| compound | space group | case | theory | remark | result |
|---|---|---|---|---|---|
| Pt2Rh3Al5 | P4/mmm | - | mBEEF | - | density of states within about 0.2 eV of the Fermi energy 0.394 states/eV per atom |
| Ag2Se3 | No. 71 | - | r2SCAN+SOC | - | density of states within about 0.2 eV of the Fermi energy 0.321 states/eV per atom |
| CsCr5S8 | No. 12 | at 0.5 gigapascals | OFR2 | - | computed band gap 0.65 eV |
| Y3PdZn2 | No. 123 | uniaxially strained by -2.4% along [001] | DFT-LDA | - | computed band gap 0.00 eV |
| Na4Si3Ge | No. 25 | under biaxial strain of +1% in the (010) plane, other dimensions fixed | PET-OMAD-S (machine-learned potential) | - | strain energy per atom 1.321 meV atom⁻¹; average in-plane stress (σ_xx + σ_yy)/2 (tensile > 0) 0.867 GPa |
| YSc2Pd3 | P4/mmm | +1.6% biaxial strain in the (001) plane, other dimensions held | r²SCAN | - | mean nearest-neighbour distance 2.898 Å; shortest center-to-vertex distance in the Pd coordination polyhedron 2.848 Å; d_max from Pd to its first coordination shell 3.397 Å |
| Zn2GaIn | No. 51 | - | HSE | doubtful: it includes the strain energy of another functional's geometry | E_f 0.09 eV atom⁻¹ |
| In2Al6N5As3 | P3m1 | - | rSCAN | doubtful: it includes the strain energy of another functional's geometry | E_f -0.69 eV atom⁻¹ |